{"compound": "monoclinic La2RhTe", "space_group": "P2_1/m", "method": "r2SCAN+rVV10", "average volume per atom [Å³/atom]": 29.3}
{"compound": "tetragonal Rb2CaF4", "space_group": "I4/mmm", "method": "DFT (r2SCAN)", "average volume per atom [Å³/atom]": 19.6}
{"compound": "monoclinic CsPu3F10", "space_group": "Cm", "method": "DFT (r2SCAN)", "average volume per atom [Å³/atom]": 16.2}
{"compound": "orthorhombic Ti2VSb", "space_group": "Ama2", "method": "DFT (r2SCAN)", "average volume per atom [Å³/atom]": 16.9}
{"compound": "rhombohedral Ca3Ni6IrB2", "space_group": "R-3m", "method": "DFT (r2SCAN)", "average volume per atom [Å³/atom]": 13.5}
{"compound": "rhombohedral CdClF", "space_group": "R-3m", "method": "r2SCAN+rVV10", "average volume per atom [Å³/atom]": 18.7}
{"compound": "cubic LiHgBi", "space_group": "F-43m", "method": "r2SCAN+rVV10", "average volume per atom [Å³/atom]": 25.9}
{"compound": "orthorhombic Ni8Ga2Al", "space_group": "Immm", "method": "DFT (r2SCAN)", "average volume per atom [Å³/atom]": 11.7}